Relaxed structures from a DFT study of the aqueous cleavage of the Si-O bond of Si(OH)2F-OSi(OH)3 (a cluster model of SiO2) by water; no further explicit waters

They can include metastable forms and fragments. Learned potentials proposed many of the starting structures.

The reactants' complex (1 F, 7 H, 7 O and 2 Si atoms, singlet), relaxed in B3LYP-D4 in a continuum of water:
17
pbc="F F F"
O 2.258 -0.87 0.244
Si 1.214 -0.421 -0.931
O 1.69 -1.144 -2.314
O 1.143 1.184 -1.181
O -0.236 -0.983 -0.445
Si -1.413 -1.088 0.654
O -1.241 -2.338 1.675
O -1.561 0.232 1.565
F -2.758 -1.322 -0.2
O -0.505 2.506 0.563
H 3.188 -0.609 0.173
H 1.268 -0.889 -3.149
H 0.592 1.73 -0.569
H -1.219 -3.244 1.332
H -1.226 1.103 1.229
H -0.053 3.055 1.225
H -1.142 3.1 0.131

The products' complex (1 F, 7 H, 7 O and 2 Si atoms, singlet), relaxed in B3LYP-D4 in a continuum of water:
17
pbc="F F F"
O 0.032 -0.27 -1.78
Si 0.378 -1.44 -0.679
O 0.742 -2.797 -1.494
O 1.623 -0.833 0.208
O -0.841 -1.726 0.357
Si -0.414 1.921 1.007
O -0.284 2.242 -0.577
O 0.934 1.386 1.725
F -0.759 3.32 1.7
O -1.598 0.831 1.32
H -0.634 -0.439 -2.466
H 0.902 -3.626 -1.017
H 2.462 -0.634 -0.238
H -0.177 1.465 -1.172
H 1.342 0.582 1.33
H -2.485 0.973 0.951
H -1.223 -0.954 0.826

An intermediate (1 F, 7 H, 7 O and 2 Si atoms, singlet), relaxed in B3LYP-D4 in a continuum of water:
17
pbc="F F F"
O -0.243 -1.822 1.007
Si 1.135 -0.989 0.685
O 1.775 -0.54 2.114
O 2.271 -1.859 -0.098
O 0.641 0.246 -0.233
Si -0.571 1.301 -0.583
O -1.107 1.36 -2.143
O -1.494 1.81 0.687
F 0.399 2.658 -0.677
O -1.874 -0.302 -0.529
H -0.246 -2.606 1.576
H 2.671 -0.173 2.143
H 2.134 -2.088 -1.03
H -0.738 2.087 -2.666
H -1.206 2.651 1.072
H -1.985 -0.719 -1.4
H -1.56 -1.016 0.075
